Simulation summary

Within r2SCAN shifted to the HSE06 gap, F₆Mg₂NaTl (space group P4/mmm, No. 123) is found to have an index of refraction at 589 nm for light polarized perpendicular to the c-axis of 1.62 and an index of refraction for c-polarized light (589 nm) of 1.60. Ca₂P₂Se₆ (space group P2₁/c, No. 14) was studied in r²SCAN, where its average Bader volume per Ca atom equals 14.6 Å3, its average Bader volume per P atom equals 14.5 Å3 and its average Bader volume per Se atom equals 32.5 Å3. Within HSE06, I₂NbS₂ (space group C2/m, No. 12) is found to have a calculated minimum direct energy gap of 2.29 eV, a bandgap calculated with spin–orbit coupling (SOC) of 2.13 eV and a calculated smallest same-k valence-to-conduction gap with SOC of 2.25 eV. CoFe₅Si₂ (space group P4̄m2, No. 115) was studied in r²SCAN, where its partial DOS of Fe 3d states at EF per eV and Fe atom equals 0.64, its partial DOS of Co 3d states at EF per eV and Co atom equals 0.52 and its partial DOS of Si 3p states at EF per eV and Si atom equals 0.21. Al₃GeSr₄ (space group Pmm2, No. 25) was studied in r²SCAN, where its electronic DOS at the Fermi energy equals 0.65 per eV per atom. AuSc₂Sn (space group I4/mmm, No. 139) was studied in r²SCAN, where its average Bader volume per Sc atom equals 12.1 Å3, its average Bader volume per Au atom equals 29.5 Å3 and its average Bader volume per Sn atom equals 28.6 Å3. CoFeCrO4 (space group P41) was studied in r2SCAN+U, where its average volume per atom equals 10.4 Å³ per atom. Within r²SCAN, Pd₂Pt₅Si₃ (space group Cmc2₁, No. 36) is found to have a Pt–Si nearest-neighbor distance of 2.33 Å and a Pd–Si nearest-neighbor distance of 2.43 Å.